## Ca2AsH (space group P4/nmm)
GGA-PBEsol results
electron effective mass m*: 0.57 m_e

## Y-Cu-Ga compound Y2Cu3Ga2 (space group No. 12)
r²SCAN results
density of states within about 0.4 eV of the Fermi energy: 0.486 states/eV per atom
polycrystalline shear modulus in the Voigt-Reuss-Hill approximation: 42.33 GPa
E_Hill: 109.9 GPa
VRH Poisson's ratio: 0.298
longitudinal sound velocity vl (polycrystalline): 4.664 km/s
aggregate shear-wave velocity VS: 2.502 km/s

## Ag-Al compound Ag4Al3 (space group No. 8), (010)-oriented surface, 7.4 Å thick film
GGA-PBEsol results
specific surface energy: 1.1 J m-2

## Y-Zn-Sn compound Y4Zn3Sn (space group No. 166), (10-10)-oriented surface, 7.3 Å thick film
r²SCAN results
average nearest-neighbour interatomic distance: 2.994 Å
slab thickness between the outermost nuclei: 5.866 Å
shortest nearest-neighbor distance: 2.899 Å

## RuCo7Si8 (ruthenium cobalt silicide) (space group No. 146)
r²SCAN results
density of states within about 0.4 eV of the Fermi energy: 0.514 states/eV per atom

## Ga3Al3As2Sb4 (space group No. 25), substitutional silicon impurity at the arsenic site, 1 in every 8 substituted
HSE results
remark: doubtful: it includes the strain energy of another functional's geometry
ΔE_sub: 1.8 eV

## Ag2InSe2S (010) (space group No. 9), 18.7 Å thick film
r²SCAN results
specific surface energy: 0.4 J m-2

## Zr4Ga2Se3S5 (space group Cm)
GGA-PBEsol results
density of states within about 0.4 eV of the Fermi energy: 0.332 states/eV per atom
Zr2GaSe4–Zr2GaS4 mixing energy (P2/m endmembers as reference): 1.132 meV per atom

## La5NS4 (110) (space group No. 139), 8.6 Å thick film
MS1 results
density of states within about 0.2 eV of the Fermi energy: 0.340 states/eV per atom

## InGaPSb (space group No. 156), substitutional germanium impurity at the gallium site, doped with 25% germanium
r2SCAN+SOC results
calculated HOMO-LUMO energy gap ΔEHL: 0.000 eV

## CaY2Au2CuIn3 (space group No. 8), substitutional platinum impurity at the gold site, 1 in every 6 substituted
HSE results
density of states within about 0.4 eV of the Fermi energy: 0.409 states/eV per atom

## CoPdSb2 (cobalt palladium antimonide) (space group No. 164)
GGA-PBEsol results
Debye temperature from elastic constants: 302.1 K

## t-lanthanum orthoniobate, substitutional rhenium impurity at the niobium site, 1 in every 8 substituted
DFT-LDA results
remark: doubtful: it includes the strain energy of another functional's geometry
ΔE_sub: 5.6 eV

## La-Cu-Sn compound La3Cu2Sn2 (space group No. 71), (100)-oriented surface, 6.6 Å thick film
r2SCAN+D3(BJ)-ATM results
net spin moment: 0.3 μB/atom

## Fe3Ni2Pt4 (space group Imm2)
PBEsol+DMFT results
maximum long-time d-shell magnetic moment in the paramagnetic phase: 2.577 μ_B
maximum instantaneous local moment of a d shell: 2.810 μ_B

## Rh-Ag-Zn compound RhAg3Zn4 (space group No. 123)
PET-MAD-S 1.6 (machine-learned potential) results
C44: 65.25 GPa
VRH Poisson's ratio: 0.345
longitudinal sound velocity vl (polycrystalline): 3.954 km/s
aggregate shear-wave velocity VS: 1.924 km/s
Debye temperature from elastic constants: 261.0 K

## Y2SnC (yttrium tin carbide) (space group No. 166), (11-20)-oriented surface, 7.2 Å thick film
DFT-LDA results
remark: doubtful: it includes the strain energy of another functional's geometry
specific surface energy: 1.3 J m-2

## Sr4IrO6 (strontium iridium oxide) (space group No. 167), substitutional hydrogen impurity at the oxygen site, 1 in every 24 substituted
GGA-PBEsol results
net spin magnetic moment per cell: 3 μ_B
maximum local spin moment: 0.425 μ_B

## strontium oxyorthosilicate (Sr3SiO5) (space group No. 140), substitutional lead impurity at the strontium site (10-fold site), 1 in every 12 substituted
DFT-LDA results
calculated largest energy gap near the Fermi level: 3.504 eV
calculated HOMO-LUMO energy gap ΔEHL: 3.504 eV

## Ta2NbFe8Ga (space group P3m1), neutral Ta vacancy (next to 12 Fe, 1 Ga and 3 Nb), 36-atom cell
TASK results
remark: doubtful
density of states within about 0.4 eV of the Fermi energy: 0.915 states/eV per atom
spin polarization near EF: 2.51 %
maximum local spin moment: 2.620 μ_B

## Sc2InAlN4 (scandium indium aluminum nitride) (space group No. 65)
r²SCAN results
lattice parameter a: 6.286 Å
lattice constant b: 8.917 Å
c: 3.124 Å

## Al2SeS2 (space group No. 9)
GGA-PBEsol results
remark: doubtful: it relaxed to a cell whose proportions differ from the given one's by over 8%
mean atomic volume: 22 A^3/atom

## Rh-Sn compound Rh5Sn7 (space group No. 107)
r²SCAN results
density of states within about 0.4 eV of the Fermi energy: 0.391 states/eV per atom

## Mg-Pt-Pd compound Mg3PtPd2 (space group No. 123), (101)-oriented surface, 11.5 Å thick film
GGA-PBEsol results
specific surface energy: 1.6 J m-2